| Crystal | Symmetry | Case | Method | Remark | Result | observed |
|---|---|---|---|---|---|---|
| Cu₃SbSe₄ | I4̄2m, no. 121 | (100) face, slab thickness = 5.7 Å | DFT-PBE | - | surface energy per unit area 0.45 J/m² | - |
| antimony telluride | Pnma, no. 62 | 2D sheet, 2-layer slab | PBE+D3(BJ) | - | ionization potential 4.61 eV | - |
| InGa2As3 | Cm | neutral As vacancy (next to 1 Ga and 3 In), under +0.8% of biaxial strain in the (10-10) plane ({211} on the underlying cubic axes), 24-atom cell | DFT-r2SCAN | doubtful: the moment doesn't fit the electron count, so bands are partly filled on this k-mesh | total spin moment ms of the cell 0.504 Bohr magnetons; maximum local spin moment 0.043 Bohr magnetons | - |
| CoPdSi₂ | P2₁, no. 4 | (100) face, slab thickness = 9.3 Å | DFT-PBE | - | WF 4.60 eV | - |
| Ni₃Pd | - | (110) slab, approx. thickness: 8 Å, orientation: {111} (parent cubic basis), substitution: Au for outermost Pd | DFT-PBEsol | - | mean NN distance 2.444 Å; height difference Δz between the highest and lowest atoms 6.652 Å; shortest interatomic distance between a substituted site and the remainder of the film 2.556 Å | - |
| wurtzite zinc selenide | P6₃mc, no. 186 | - | DFT-PBEsol | - | computed band gap 1.45 eV | band gap 2.83 eV (wurtzite) |
| ScAlO3 | R3c | (11-20) surface, 10.2 Å film | DFT-PBE | - | surface energy per unit area 1.43 J/m² | - |
| NbRu₃Ta₂ | P4/mmm, no. 123 | - | DFT-PBEsol | - | K0 248 GPa | - |
| ordered In₀.₅Ga₀.₅P | P3m1, no. 156 | (112̄0) face, slab thickness = 4.0 Å | LAK | - | E_vac − E_CBM 3.66 eV | - |
| TiSi3C4 | P3m1 | (11-20) surface, 7.8 Å film | DFT-HSE06 | - | ionization potential 5.30 eV | - |
| CdHgMg₆O₁₂Zn₄ | P1, no. 1 | - | SevenNet-l3i5+D3(BJ) (machine-learned potential) | - | E_form -1.92 eV/atom | - |
| CdPbS₂ | Pmn2₁, no. 31 | - | DFT (LDA) | doubtful: it includes the strain energy of another functional's geometry | E_form -0.55 eV/atom | - |